DFT results

Crystal  Symmetry  System  Method  Remark  Electron band mass [m_e]
lithium orthotitanate  Cmcm  -  PBE  doubtful: the k-points may have missed a band edge, or a crossing of bands  5.01
Si5GeN8  Pm  +2% biaxial strain in the (001) plane  PBE+D3  -  0.51
ordered Cd0.8Mg0.2Te  R3m  -  AM05  -  0.08
HfZrTi2O8  Pm  -  PBEsol  -  1.34
W3MoSe4Te4  Pmm2  -  r2SCAN  -  0.59
carbon dioxide  P6_222  at 6 GPa  PBEsol  doubtful  1.13
In5GaP3As3  Cm  -  PBE  doubtful: the gap is so narrow that the bands may be inverted  0.02
GeSi2O6  C2  -2% uniaxial deformation along [100]  PBEsol  -  0.53
In2ScAlN4  Cm  -  r2SCAN  -  0.21
ordered Hf0.5Ti0.5O2  I4_1md  +2.25% isotropic strain within the (001) plane  TPSS  -  1.40
Sr2TiHfO6  I4/m  -  PBE  doubtful  0.79
SiC3O8  P3m1  -  revPBE  -  0.79